Calculations on reacted Hf(NEt2)4 (turned into C16H41HfN4 (with H from the slab, on O)) on amorphous SiO<sub>2</sub> surface at a coverage of 4.1 OH per nm² (coverage 0.34 per nm²) with r2SCAN on r2SCAN+rVV10 geometries (remark: one small patch, and a learned potential made the glass; the surface is metastable, as it has a lower form; other products may be lower) yield a shift of the vacuum level by the adsorbate (relative to the adsorbate-free surface) of -0.52 eV.